Computed values

We ran PBEsol on GaZnPdIr2FeTi2 (space group I2_12_12_1) (+2.4% [100] uniaxial strain) and found that its density of states N(E) averaged over approximately EF ± 0.4 eV is 0.454 states/eV per atom, its spin polarization near EF is 9.63 %, its largest local spin magnetic moment μ_spin is 0.222 Bohr magnetons, its ΔE vs. the undeformed cell is 3.789 meV per atom and its uniaxial tensile stress (negative in compression) is 1.887 GPa.
When FeHfSr2O6 (space group Fm-3m) is calculated with r²SCAN (remark: without LO-TO splitting), the highest-frequency Γ mode without LO–TO splitting is 841 cm^-1.